Compound & Symmetry & Functional & Remark & Energy of mixing from HfMoGe and HfTaGe in the Pnma structure [meV/atom] \\
\hline
Hf2TaMoGe2 & Pmc21 & WC & doubtful: it includes the strain energy of another functional's geometry & -42.61 \\